transition-state theory on optB88-vdW//r²SCAN+rVV10 gives the reaction [C5H7N2]* + Ru(tmm)(CO)3 → [C5H7N2]Ru(tmm)(CO)2* + CO (Ru(tmm)(CO)3 = tricarbonyl(trimethylenemethane)ruthenium) at a full inhibitor layer of 1,3-dimethylimidazol-2-ylidene (bound by IMe → C5H7N2* + ½ H2; 3.4 per nm²), less one molecule per cell, on clean TiN(100) surface (1.78 nm² cell, gas at 10 Pa) (remark: not checked against measurements; from a constrained structure, not a true saddle; with estimated vibrations) a log10 k_fwd (k_fwd in s⁻¹, adsorbed reactant) at 250 °C of -24.3.

transition-state theory on ωB97M-V//r²SCAN+rVV10 gives the reaction O-H* + HfCl4 → O-HfCl3* + HCl at a full inhibitor layer of butyl(dimethylamino)dimethylsilane (bound by SiMe2(nBu)(NMe2) + H* → SiC6H15* + C2H7N; 2.5 per nm²) on amorphous HfO₂ film surface with an areal OH density of 6.7/nm² (1.19 nm² cell, gas at 10 Pa) (remark: not checked against measurements; from a constrained structure, not a true saddle; one patch of a glass that a learned potential made; the top may be a constrained point on the way into the layer; with estimated vibrations) a log10 k_fwd (k_fwd in s⁻¹, adsorbed reactant) at 250 °C of -1.6.

transition-state theory on optB88-vdW//r²SCAN+rVV10 gives the reaction O-H* + CoCp(CO)2 → O-Co(CO)2* + CpH (CoCp(CO)2 = dicarbonyl(cyclopentadienyl)cobalt) at a full inhibitor layer of (dimethylamino)trimethylsilane (bound by SiMe3(NMe2) + H* → SiC3H9* + C2H7N; 2.8 per nm²), less one molecule per cell, on amorphous SiO₂ film surface with an areal OH density of 4.1/nm² (1.45 nm² cell, gas at 10 Pa) (remark: not checked against measurements; one patch of a glass that a learned potential made; the slab has a lower form; with estimated vibrations) a log10 k_fwd (k_fwd in s⁻¹, adsorbed reactant) at 250 °C of -7.3.

transition-state theory on rev-vdW-DF2//r²SCAN+rVV10 predicts that the reaction Si2Cl6 → Si(SiCl3)Cl2* + Cl* at a full inhibitor layer of aniline (bound by aniline → C6H6N* + ½ H2; 5.4 per nm²) on bare Cu(111) (1.48 nm² cell, gas at 10 Pa) (remark: not checked against measurements; a surface atom is drawn up, over an unknown barrier; from a constrained structure, not a true saddle; its electronic state is in doubt; with estimated vibrations) has a log10 k_fwd (k_fwd in s⁻¹, adsorbed reactant) at 400 °C of -8.8.